With DFT (PBEsol), we obtain for YLu5WO12 (P1) a lowest Γ-point phonon frequency excluding acoustic modes (imaginary reported as negative) of 77.46 cm⁻¹, an orientationally averaged electronic relative permittivity εr,∞ of 4.786 and a static refractive index n(0) averaged over directions of 2.188.
With HSE06 hybrid DFT, we obtain for LaHf2Hg3In6 (C2/m) a volume of 23.1 Å^3/atom.